{"compound": "cubic perovskite KZnF3", "space_group": "Pm-3m", "system": "-1.6% uniaxial strain along [001]", "experiment": "unstrained KZnF3 (cubic perovskite, Pm-3m): density = 4.024 g/cm³ (295 K, X-ray density)", "method": "DFT-PBE", "density [g/cm3]": 3.838, "mean nearest-neighbour distance [Å]": 2.222, "minimum first-shell coordination distance d_min of F [Å]": 2.031, "maximum distance from F to its first-shell neighbors [Å]": 2.074, "mean transverse strain ε_trans [%]": 0.481}
{"compound": "2H delafossite AgAlO₂", "system": "pressure: 8 GPa", "method": "r2SCAN+D3(BJ)", "density [g/cm3]": 6.636, "mean nearest-neighbour distance [Å]": 1.934, "minimum pair distance r_min around Ag sites [Å]": 2.075}